Computed values

| Formula | System | Functional | Remark | Shortest distance from the molecule's Mo to the surface's Co [Å] | Shortest distance from the molecule's O to the surface's Co [Å] | Shortest distance from the molecule's Br to the surface's Co [Å] | Elongation of the molecule's most stretched Mo-Br bond on adsorption [%] | Net Bader charge of the adsorbed molecule [e] |
|---|---|---|---|---|---|---|---|---|
| Co(0001) (clean surface) | MoO2Br2 adsorbed, in-plane cell area 0.84 nm² | r²SCAN+rVV10 | the adsorbed molecule has a nearly broken bond | 2.41 | 1.98 | 2.50 | 21 | -1.15 |